DFT results

Calculations on Fe2PCl [P4mm] with rev-vdW-DF2 yield a volume per atom of 16.7 Å^3/atom.

Calculations on NiAs-type nickel bismuthide with PBEsol yield a volume per atom of 18.9 Å^3/atom.